{"compound": "SrSb2F12", "space_group": "P-1, triclinic", "system": "fluorine vacancy defect, atomic position 2i: 0.44, 0.79, 0.09", "method": "r2SCAN+rVV10 with HSE06 band edges", "remark": "further charges may be stable", "no. of unpaired e⁻ (charge +1)": 0.00, "no. of unpaired e⁻ (charge 0)": 1, "no. of unpaired e⁻ (charge -1)": 0.00}